Calculated properties

Ge2Si (P3m1), Sb_Si defect (site 3 of 4), 1 in every 12 substituted; GGA-PBEsol; lattice parameter along the a axis 3.991 Å; cell parameter along the c axis 19.49 Å; average distance from the dopant site to its 4 nearest neighbors 2.642 Å; relative change in volume per atom 2.185 %